We ran TM on TiTaNbCo (F-43m) (remark: doubtful) and found that its mean magnitude of the group velocity on the Fermi surface is 2.482 10⁵ m/s.
We ran PET-OMAD-S (machine-learned potential) on rock-salt LuBi (Fm-3m) (-0.5% uniaxial strain along [001]) and found that its lowest zone-center optical phonon frequency (negative if imaginary) is 97.56 cm^-1.